Simulation summary

When an O atom (bonded to 2 In and 1 Ga at 1.93 to 2.17 Å) in amorphous indium gallium oxide with an atomic In:Ga ratio of 1:1 (defect-free, quenched sample 7) is calculated with r2SCAN with semicore states (remark: such values missed their lab check; a learned potential made the glass), the ¹⁷O NMR quadrupolar coupling parameter C_Q is 6.02 MHz.
We ran r2SCAN on an O atom (bonded to 2 In and 2 Zn; 3.08 Å from the defect) at interstitial H (charge +1; as a hydroxyl; nearest metals Zn at 2.3 Å, Zn at 2.5 Å, Zn at 2.5 Å, In at 2.6 Å and Zn at 2.7 Å) in amorphous indium zinc oxide with an atomic In:Zn ratio of 1:2 (remark: such values missed their lab check; a learned potential made the glass; the sign means little, as η is near 1) and found that its ¹⁷O NMR quadrupolar coupling parameter C_Q is 1.80 MHz and its asymmetry ηQ of the quadrupole coupling tensor is 0.99.
When an O atom (bonded to 1 In, 1 Ga and 1 Zn; 2.92 Å from the defect) at an O vacancy holding two H (charge +2; as one H on metal and a hydroxyl; the missing O was bonded to 2 Ga and 1 Zn; nearest metals Ga at 1.7 Å, Zn at 2.1 Å, Ga at 2.9 Å, Ga at 3.1 Å and Zn at 3.3 Å) in amorphous InGaZnO_x (In/Ga/Zn molar ratio 1/2/1) is calculated with LAK on r2SCAN geometries (remark: such values missed their lab check; a learned potential made the glass; includes a lasting rearrangement of the glass), the ¹⁷O NMR quadrupolar coupling parameter C_Q is 4.90 MHz.
We ran LAK on r2SCAN geometries on an O atom (bonded to 2 In and 1 Ga; to 1 In and 2 Ga without the defect; 3.99 Å from the defect) at an O vacancy (charge +2; the missing O was bonded to 2 In, 1 Ga and 1 Zn; nearest metals In at 2.1 Å, Ga at 2.2 Å, In at 2.3 Å, Zn at 2.6 Å and In at 3.2 Å) in amorphous InGaZnO_x (In/Ga/Zn molar ratio 2/3/1) (remark: such values missed their lab check; a learned potential made the glass) and found that its ¹⁷O NMR quadrupolar coupling parameter C_Q is 5.87 MHz.